{"formula": "PdNi3Si4", "sg": "Amm2, orthorhombic", "case": "(100) plane strained biaxially by +2%, remaining dimensions unchanged", "xc": "GGA-PBEsol", "DOS near E_F (about ±0.2 eV) [states/eV per atom]": 0.293, "elastic strain energy [meV atom⁻¹]": 11.79, "mean in-plane normal stress in the tension-positive convention [GPa]": 7.421}
{"formula": "Sr2Ca4TeSe2S3", "sg": "C2, monoclinic", "xc": "PET-MAD-S 1.6 (machine-learned potential)", "shear sound speed (polycrystalline) [km s⁻¹]": 3.005, "Debye temperature (elastic) [K]": 329.7}